DFT results

Q: What does r²SCAN+rVV10 give for a bilayer of PtSSe (Se-Pt-S from the bottom) on PtS2 midway between AbC AcB and AbC BaC stacking (sites lettered from the bottom, anions in capitals, strained to a common lattice) (remark: not checked against measurements)?
A: The energy relative to AbC AcB stacking is 26.64 meV per unit cell, the interlayer spacing between the facing atomic planes is 3.144 Å and the electrostatic potential step (vacuum above minus below) is -588.4 mV.

Task: estimate the HSE06-D3(BJ) on r²SCAN+rVV10 geometries result for a bilayer of BiTeBr (Te-Bi-Br from the bottom) in AbC CbA stacking (sites labeled bottom to top, uppercase for anions and lowercase for cations) (remark: not checked against measurements; sensitive to the layer spacing, which this method didn't relax).
Answer: energy relative to AbC AcB stacking 133.57 meV per unit cell

Task: estimate the optB86b-vdW result for PtSSe over SnS2 (S, Pt and Se planes from the bottom up) at the AbC AcB/AbC BaC midpoint stacking (stacking listed bottom to top, anions in uppercase, layers strained to a common in-plane lattice constant) (remark: not checked against measurements; sensitive to the choice of valence shells).
Answer: energy relative to AbC AcB stacking 16.70 meV per unit cell and interlayer spacing between the facing atomic planes 2.998 Å

Task: estimate the rev-vdW-DF2 result for an anti-aligned MgBr2 bilayer with a lateral offset midway between those of AbC AcB and AbC BaC stacking (sites labeled bottom to top, uppercase for anions and lowercase for cations) (remark: not checked against measurements; sensitive to the choice of valence shells).
Answer: energy relative to AbC AcB stacking 10.75 meV per unit cell and interlayer spacing between the facing atomic planes 3.367 Å

Q: What does r²SCAN+rVV10 give for the HfSSe/HfS2 heterobilayer (HfSSe on top, S-Hf-Se from the bottom) with the top layer slid 5/6 of the long cell diagonal from AbC CbA stacking (stacking written bottom to top (capitals = anions), both layers on one strained lattice, AbC AcB at 1/3) (remark: not checked against measurements)?
A: The energy relative to AbC AcB stacking is 36.95 meV per unit cell, the interlayer spacing between the facing atomic planes is 3.370 Å and the electrostatic potential step (vacuum above minus below) is -41.9 mV.

Q: What does optB86b-vdW give for an antiparallel bilayer of CdI2-type ZnCl2 midway between AbC AcB and AbC BaC stacking (sites labeled bottom to top, uppercase for anions and lowercase for cations) (remark: not checked against measurements)?
A: The energy relative to AbC AcB stacking is 10.04 meV per unit cell and the interlayer spacing between the facing atomic planes is 3.158 Å.

Q: What does r²SCAN+rVV10 give for an antiparallel bilayer of CdI2-type ZnBr2 on HfSe2 in AbC CbA stacking (stacking listed bottom to top, anions in uppercase, layers strained to a common in-plane lattice constant) (remark: not checked against measurements)?
A: The energy relative to AbC AcB stacking is 64.11 meV per unit cell, the interlayer spacing between the facing atomic planes is 3.808 Å and the electrostatic potential step (vacuum above minus below) is 83.5 mV.

Q: What does r²SCAN+rVV10 give for an antiparallel bilayer of MgCl2 on HfS2 with its upper layer shifted 7/12 of the cell's long diagonal from AbC CbA stacking (stacking written bottom to top (capitals = anions), both layers on one strained lattice, AbC AcB at 1/3) (remark: not checked against measurements)?
A: The energy relative to AbC AcB stacking is 11.11 meV per unit cell, the interlayer spacing between the facing atomic planes is 3.195 Å and the electrostatic potential step (vacuum above minus below) is 73.5 mV.

Q: What does rev-vdW-DF2 give for ZrSSe over HfSe2 (S, Zr and Se planes from the bottom up) at the AbC AcB/AbC BaC midpoint stacking (stacking listed bottom to top, anions in uppercase, layers strained to a common in-plane lattice constant) (remark: not checked against measurements; sensitive to the choice of valence shells)?
A: The energy relative to AbC AcB stacking is 10.31 meV per unit cell and the interlayer spacing between the facing atomic planes is 3.132 Å.